Calculated properties

| crystal | space group | case | functional | near-Fermi-level density of states (DOS, window half-width ≈ 0.2 eV) [states/eV per atom] | spin polarization near EF [%] | largest local spin magnetic moment μ_spin [Bohr magnetons] | elastic strain energy [meV per atom] | average in-plane stress (tensile positive) [GPa] |
|---|---|---|---|---|---|---|---|---|
| monoclinic Co5Pd3 | Pm | +1% (100) biaxial strain, out-of-plane dimension fixed | DFT-PBEsol | 0.908 | -64.05 | 1.840 | 3.664 | 4.759 |